First-principles data

Calculations on Cs4ZnSnBi2Te2 (C2/m) with HSE06 yield a net magnetic moment of 0.0 μB/atom.
With r²SCAN+rVV10, we obtain for Ge<sub>3</sub>Te<sub>2</sub>Se (#156) a net magnetic moment of 0.0 μB/atom.
With r²SCAN, we obtain for LuCuAsO (#129) a net magnetic moment of 0.0 μB/atom.
With HSE06, we obtain for Ti<sub>2</sub>PoO<sub>6</sub> (#2) a net magnetic moment of 0.0 μB/atom.